DFT results

The reaction O-H* + Ru(PhEt)(Et-chd) → O-Ru(PhEt)(Et-chd·H)* (Ru(PhEt)(Et-chd) = (1-ethyl-1,4-cyclohexadiene)(ethylbenzene)ruthenium) at a full inhibitor layer of butylphosphonic acid (bound by BuPO3H2 + OH* → PC4H10O3* + H2O; 0.7 per nm²) on methylated amorphous SiO2 as a model for SiOCH, with 2.8 Si–CH3 nm⁻² and 1.4 OH nm⁻² (surface cell area 1.45 nm², p = 10 Pa) was studied in transition-state theory on optB88-vdW//r²SCAN+rVV10 (remark: not checked against measurements; one patch of a glass that a learned potential made; the product can fall back, so it assumes a further step that takes 1 s; the slab may have a lower form; with estimated vibrations), where its log10(net TOF / s⁻¹) at 150 °C, without competing reactions equals -13.5, its log10(net TOF / s⁻¹) at 250 °C, without competing reactions equals -14.0 and its log10(net TOF / s⁻¹) at 350 °C, without competing reactions equals -14.4.